DFT results

1. Ir₄YMg in #216: hybrid DFT (HSE06) formation energy per atom -0.58 eV/atom